Computed values

* AsHf2PS2 (Imm2, #44): DFT (r2SCAN) nearest neighbours (As–P) 2.32 Å, nearest neighbours (Hf–S) 2.58 Å
* CuTiF6 (I4/mmm): r2SCAN+U nearest neighbours (Ti–F) 1.86 Å, nearest neighbours (Cu–F) 1.89 Å
* B4CoGd (Pbam, #55): DFT (r2SCAN) nearest neighbours (B–B) 1.70 Å, nearest neighbours (Co–B) 2.21 Å, nearest neighbours (Gd–B) 2.60 Å
* NSc3Zn (Cmcm, #63): DFT (r2SCAN) nearest neighbours (Sc–N) 2.23 Å, nearest neighbours (Sc–Zn) 2.83 Å
* CsYTe2 (R-3m): r2SCAN+rVV10 nearest neighbours (Y–Te) 3.11 Å, nearest neighbours (Cs–Te) 3.77 Å
* BaGaNi (P213, #198): DFT (r2SCAN) nearest neighbours (Ni–Ga) 2.38 Å, nearest neighbours (Ba–Ni) 2.89 Å
* Pr2Fe2O3Se2 (I4/mmm): DFT (r2SCAN) nearest neighbours (Fe–O) 2.02 Å, nearest neighbours (Pr–O) 2.36 Å, nearest neighbours (Fe–Se) 2.71 Å
* GeN2Y3 (P63/mmc, #194): DFT (r2SCAN) nearest neighbours (Y–N) 2.39 Å, nearest neighbours (Y–Ge) 3.03 Å
* Hf2Co3Ru (P63/mmc): DFT (r2SCAN) nearest neighbours (Co–Co) 2.35 Å, nearest neighbours (Co–Ru) 2.56 Å, nearest neighbours (Hf–Co) 2.84 Å
* C6H10Br4FeN2 (P21/m): r2SCAN+rVV10 nearest neighbours (N–H) 1.02 Å, nearest neighbours (H–C) 1.08 Å, nearest neighbours (C–C) 1.36 Å, nearest neighbours (Fe–Br) 2.34 Å
* CeO12Pa3Rb4 (Im-3m, #229): DFT (r2SCAN) nearest neighbours (Pa–O) 2.13 Å, nearest neighbours (Ce–O) 2.26 Å, nearest neighbours (Rb–O) 3.10 Å
* Ca2Pd2In3 (C2/m): DFT (r2SCAN) nearest neighbours (Pd–In) 2.74 Å, nearest neighbours (Ca–Pd) 2.94 Å
* PrCd (Pm-3m): DFT (r2SCAN) nearest neighbours (Pr–Cd) 3.35 Å
* Ce4SiBr6 (Pbam): r2SCAN+U nearest neighbours (Ce–Si) 2.88 Å, nearest neighbours (Ce–Br) 3.03 Å
* Nb12Pd3In (Pmmm): DFT (r2SCAN) nearest neighbours (Nb–Nb) 2.51 Å, nearest neighbours (Nb–Pd) 2.88 Å, nearest neighbours (Nb–In) 2.92 Å
* Ca2CoTiO6 (P21/c): r2SCAN+U nearest neighbours (Co–O) 1.87 Å, nearest neighbours (Ti–O) 1.94 Å, nearest neighbours (Ca–O) 2.34 Å